Simulation summary

According to r2SCAN+rVV10, single-layer ZrOI2 with the NbOI2-type structure (optimized from a polar starting geometry) (remark: it has no polar well) has a lattice parameter along the metal-oxygen chain axis of 3.980 Å, a repeat distance along the halogen-bridged axis of 8.254 Å and a metal dimerization, long minus short metal-metal distance across the halogen bridges of 0.000 Å.
At the LDA level, single-layer NbOBr2 with the NbOI2-type structure (+2% uniaxial strain along the halogen-bridged axis, other axis clamped, relaxed from a polar start) (remark: not checked against measurements; it has no polar well) shows a lattice parameter along the metal-oxygen chain axis of 3.814 Å, a repeat distance along the halogen-bridged axis of 7.041 Å, a thickness between the outermost atomic planes of 4.12 Å, a metal dimerization, long minus short metal-metal distance across the halogen bridges of 1.004 Å, a 2D stress along the M–O chain axis (+ = tension) of 0.01 N/m and a 2-dimensional stress along the halogen-bridged axis, positive when tensile of 1.30 N/m.